Calculations on RuIr2Co [C2/m] (-1.6% biaxial strain in the (001) plane) with GGA-PBE yield a longest Ir–X distance (X = first-shell neighbor) of 2.711 angstrom and an ε⊥ (normal to the (001) plane) of 1.111 %.